DFT results

CaCuF4 (I4/mcm) by a test of r2SCAN's magnetic order (no splitting calculated) -> mean altermagnetic splitting in HSE06 0.000 eV
Rb2Cu3O4 (R-3m) by r2SCAN+rVV10 -> calculated band gap 1.12 eV
MnFeO4 (I41md) by r2SCAN+U -> volume 9.6 Å³ per atom
Cu(NO3)2 (P21/c) by DFT-r2SCAN -> net magnetic moment 0.00 μB per atom
LiSc2Pd (P4/mmm) by DFT-PBE -> density 4.33 g/cm³, cohesive energy 3.76 eV/atom, states at Fermi level 0.98 per eV per atom
Bi3InSe6 (R3m) by r2SCAN+rVV10 -> formation energy -0.49 eV per atom
Sr2Hf2Ta2O11 (P2_1/c) by DFT-HSE06 -> net magnetic moment 0.00 μB per atom
Sr2InWO6 (P2_1/c) by r2SCAN+U -> net magnetic moment 0.10 μB per atom
magnesium nickel hydride (Mg2NiH4) (Imm2) by DFT-r2SCAN -> net magnetic moment 0.00 μB per atom
GdAgZnP2 (P3m1) by DFT-r2SCAN -> formation energy -0.79 eV per atom
Au4P2S6 (P-1) by DFT-HSE06 -> calculated band gap 1.65 eV
ordered Zr0.2Ti0.8C (I4/m) by DFT-PBE -> net magnetic moment 0.00 μB per atom
FeRh2O6 (P4_2/mnm) by DFT-r2SCAN -> density 6.72 g/cm³, cohesive energy 4.70 eV/atom, states at Fermi level 0.296 per eV per atom
Gd2CrO4 (Cmce) by r2SCAN+U -> volume 13.3 Å³ per atom
strontium hexafluorozirconate (SrZrF6) (Cmme) by DFT-r2SCAN -> calculated least direct gap 7.19 eV
Ce2CoCu3Si4 (P4_2/nnm) by DFT-r2SCAN -> formation energy -0.61 eV per atom
Ba2SbO4 (I4/mmm) by r2SCAN+rVV10 -> shear modulus 51 GPa, Young's modulus 133 GPa
RbClF4 (I4/mcm) by r2SCAN+rVV10 -> volume 18.1 Å³ per atom
ZnHfTeO6 (R3) by r2SCANh -> formation energy -2.08 eV per atom
K2PtP2 (Cmcm) by DFT-r2SCAN -> formation energy -0.42 eV per atom
RbKS (Pnma) by DFT-r2SCAN -> formation energy -1.25 eV per atom
YbMnZnSb2 (P3m1) by DFT-r2SCAN -> net magnetic moment 0.00 μB per atom
Cs3TiS4 (Pmm2) by DFT-PBEsol -> volume 32.2 Å³ per atom
B2 CoBe by DFT-r2SCAN -> largest atomic moment 0.51 μB, magnetisation 0.31 T, size of the spin polarisation at Fermi level 64 %